Formula & Method & Remark & Result \\
\hline
GaN(10-10)/Zr2Pd interface & r2SCAN with HSE06 band edges & this method failed its lab check & n-SBH 0.71 eV; p-SBH 2.44 eV \\
LaRh3 on ZnO(10-10) & r2SCAN with HSE06 band edges & this method failed its lab check & n-SBH -0.39 eV; p-SBH 2.89 eV \\
ferroelectric orthorhombic ZrO2(100) covered by bcc Mo(100) & r2SCAN+rVV10 with HSE06 band edges & this method failed a lab check: a barrier's change between two metals on one substrate & n-SBH 1.49 eV; p-SBH 4.01 eV \\
Ge(111)/ZrSi interface & r2SCAN with HSE06 band edges & - & n-SBH 0.50 eV; p-SBH 0.16 eV \\
AlP(001)/Pt interface & r2SCAN with HSE06 band edges & this method failed a lab check: a barrier's change between two contacts on one III–V crystal; this method failed a lab check: a barrier's change between two nitrides or other such compounds on Si or Ge & n-SBH 0.96 eV; p-SBH 1.30 eV \\
ZnTe(110)/Ta interface & r2SCAN with HSE06 band edges & this method failed a lab check: a barrier's change between two contacts on one III–V crystal; this method failed a lab check: a barrier's change between two nitrides or other such compounds on Si or Ge & n-SBH 0.99 eV; p-SBH 0.97 eV \\
ML MoSe2/amorphous BO1.29N0.14 interface & r2SCAN with hybrid band edges & a learned potential made the glass; this method failed its lab check & CBO (BO1.29N0.14 minus MoSe2) 2.998 eV; VBO (barrier for holes from MoSe2 into BO1.29N0.14) 4.526 eV \\
Ti3Ir on Si(001) & r2SCAN with HSE06 band edges & this method failed its lab check & n-SBH 0.33 eV; p-SBH 0.79 eV \\
diamond(110)/Nb3Au interface & r2SCAN with HSE06 band edges & this method failed its lab check & n-SBH 4.44 eV; p-SBH 0.85 eV \\
Ga2AsSb(001)/ScNiSi interface & r2SCAN with HSE06 band edges & this method failed its lab check & n-SBH -0.01 eV; p-SBH 0.43 eV \\
γ-AgI(111)B covered by hexagonal Ti2InN(0001) & r2SCAN+rVV10 with HSE06 band edges & this method failed a lab check: a barrier's change between two metals on one substrate & n-SBH 0.64 eV; p-SBH 1.63 eV \\
β-Ga2O3(001)/Ti3Sb interface & r2SCAN with HSE06 band edges & this method failed its lab check & n-SBH -0.02 eV; p-SBH 4.21 eV \\
P4/mmm TaRu(101) on Pca21 Bi2MoO6(110) & r2SCAN+rVV10 with HSE06 band edges & this method failed a lab check: a barrier's change between two metals on one substrate & n-SBH 0.10 eV; p-SBH 2.94 eV \\
Si(110)/WGe2 interface & r2SCAN with HSE06 band edges & - & n-SBH 0.60 eV; p-SBH 0.52 eV \\
trigonal HfS2(0001) covered by hexagonal Ti5Si3(0001) & r2SCAN+rVV10 with HSE06 band edges & this method failed a lab check: a barrier's change between two metals on one substrate & n-SBH 0.24 eV; p-SBH 1.60 eV \\
GaN/amorphous Hf0.9Er0.1O1.95 interface & r2SCAN with hybrid band edges & a learned potential made the glass; this method failed a lab check: barrier for electrons; 4f levels left out & CBO (Hf0.9Er0.1O1.95 minus GaN) 1.823 eV \\
4H-SiC/amorphous HfO1.22N0.52 interface & r2SCAN with hybrid band edges & a learned potential made the glass; this method failed a lab check: barrier for electrons & CBO (HfO1.22N0.52 minus 4H-SiC) 0.113 eV \\
CoAl(110) on MgF2(101) & r2SCAN+rVV10 with HSE06 band edges & - & n-SBH 3.14 eV \\
ZrOs2 on GaN(10-10) & r2SCAN with HSE06 band edges & this method failed its lab check & n-SBH 0.87 eV; p-SBH 2.28 eV \\
rhombohedral NaLuS2(10-14) covered by CsCl-type PrCd(100) & r2SCAN+rVV10 with HSE06 band edges & this method failed a lab check: a barrier's change between two metals on one substrate; 4f levels left out & n-SBH 0.28 eV; p-SBH 2.97 eV \\
orthorhombic Pb3O4(100) covered by tetragonal Y2BiO2(103) & r2SCAN+rVV10 with HSE06 band edges & this method failed a lab check: a barrier's change between two metals on one substrate & n-SBH 0.20 eV; p-SBH 1.54 eV \\
Co(0001) on C(001) (diamond structure) & r2SCAN+rVV10 with HSE06 band edges & - & n-SBH 4.29 eV \\
Ga2AsSb(001)/ScSe interface & r2SCAN with HSE06 band edges & this method failed its lab check & n-SBH 0.11 eV; p-SBH 0.30 eV \\
Pt(001) on Li2O(110) & r2SCAN+rVV10 with HSE06 band edges & - & n-SBH 3.81 eV \\